Calculated properties

Within PBEsol, Ti<sub>2</sub>CuGe in P4/mmm is found to have a density of states N(E) averaged over approximately E<sub>F</sub> ± 0.2 eV of 0.996 states/eV per atom and an avg. Fermi velocity v<sub>F</sub> of 2.653 10⁵ m/s. Within BLYP, Hf<sub>5</sub>BN<sub>4</sub> in I4/m (at a pressure of 1.5 GPa) is found to have a density of states N(E) averaged over approximately E<sub>F</sub> ± 0.2 eV of 0.267 states/eV per atom. Within LDA, Hf<sub>2</sub>PdSi<sub>2</sub> in Immm (at a pressure of 1.5 GPa) is found to have a density of states N(E) averaged over approximately E<sub>F</sub> ± 0.2 eV of 0.531 states/eV per atom. Ti2Se in P63/mmc (on the lattice of Hf2Se) was studied in HSE06, where its density of states N(E) averaged over approximately E<sub>F</sub> ± 0.2 eV equals 0.584 states/eV per atom. Hf<sub>3</sub>CN<sub>2</sub> in I4/mmm was studied in WC, where its density of states N(E) averaged over approximately E<sub>F</sub> ± 0.2 eV equals 0.233 states/eV per atom. TaWMo<sub>2</sub>C<sub>4</sub> in Pmm2 was studied in HSE12s+SOC, where its density of states N(E) averaged over approximately E<sub>F</sub> ± 0.2 eV equals 0.324 states/eV per atom. Y2FeZnC in P4/mmm (+2.4% uniaxial strain along [110]) was studied in HSE12s, where its density of states N(E) averaged over approximately E<sub>F</sub> ± 0.2 eV equals 0.396 states/eV per atom, its ΔE vs. the undeformed cell equals 3.488 meV per atom and its σ (uniaxial, tension positive) equals 2.640 GPa. Within MS1, Ta<sub>4</sub>W<sub>3</sub> in P6/mmm is found to have a density of states N(E) averaged over approximately E<sub>F</sub> ± 0.2 eV of 0.792 states/eV per atom. Within r2SCAN, Li<sub>2</sub>Zn in Cmcm is found to have a density of states N(E) averaged over approximately E<sub>F</sub> ± 0.2 eV of 0.373 states/eV per atom. PtAu5 in Cmmm (-3.6% biaxial strain in the (100) plane, other dimensions held) was studied in AM05, where its density of states N(E) averaged over approximately E<sub>F</sub> ± 0.2 eV equals 0.295 states/eV per atom. Within WC, MoAl in P6<sub>3</sub>/mmc is found to have a density of states N(E) averaged over approximately E<sub>F</sub> ± 0.2 eV of 0.664 states/eV per atom and an avg. Fermi velocity v<sub>F</sub> of 5.822 10⁵ m/s. Sc<sub>2</sub>TiZnN in P4/mmm was studied in PBEsol, where its density of states N(E) averaged over approximately E<sub>F</sub> ± 0.2 eV equals 0.489 states/eV per atom, its G<sub>H</sub> equals 98.79 GPa, its modulus of elasticity (Hill average) equals 236.9 GPa, its elastic stiffness coefficient c<sub>11</sub> equals 271.3 GPa, its elastic stiffness coefficient c<sub>12</sub> equals 42.49 GPa and its elastic stiffness coefficient c<sub>13</sub> equals 64.86 GPa. Within r²SCAN+D3(BJ)-ATM, TaAu<sub>5</sub> in C2/m ((001) plane strained biaxially by -1.5%) is found to have a density of states N(E) averaged over approximately E<sub>F</sub> ± 0.2 eV of 0.415 states/eV per atom and an avg. in-plane stress (+ = tension) of -2.472 GPa. Within HISS, NbPt in P2/m is found to have a density of states N(E) averaged over approximately E<sub>F</sub> ± 0.2 eV of 0.320 states/eV per atom. Within r²SCAN+SOC, LuCoC<sub>2</sub> in Amm2 is found to have a density of states N(E) averaged over approximately E<sub>F</sub> ± 0.2 eV of 0.359 states/eV per atom. YZr<sub>3</sub> in Pmm2 was studied in PBEsol (remark: doubtful: the average over energy may be far from the value at the Fermi level itself, and can even change the other way), where its density of states N(E) averaged over approximately E<sub>F</sub> ± 0.2 eV equals 0.946 states/eV per atom and its avg. Fermi velocity v<sub>F</sub> equals 2.659 10⁵ m/s.